crystal	space group	system	functional	calculated smallest direct gap [eV]
IrSiS	P2₁/c	-	DFT-LDA	1.232
Sr3PbS4	Pmmm	-	hybrid DFT (HSE06)	2.974
ordered CaS₀.₅Se₀.₅	P4/mmm	on the lattice of Sr2SSe	B3PW91	3.907
CuCd2InS4	I-42m	-	BLYP+SOC	0.310